Calculations on the recoil ejection of Cl from the surface of clean Al(100) + 0.8 Cl/nm² (kick along the outward normal to the Cl atom, which has 2 Cl-Al bonds to the surface and is outermost, 1.27 nm² cell at 0 K, one trajectory after a recoil of 3.972 eV) with r2SCAN molecular dynamics (remark: the fragment may still share charge with the slab where its flight was stopped) yield a maximum attractive force on the departing Cl atom of 1.56 eV/Å, a Cl rise at F_max of 0.76 Å, an emission angle with respect to the normal at the moment the chlorine escapes the surface of 0 degrees, a lateral kinetic energy of the Cl atom as it clears the surface of 0.00 eV, an E_kin of the slab at the instant the ejected Cl clears the surface of 0.08 eV and a maximum atomic displacement in the slab as the Cl atom clears the surface of 0.50 Å.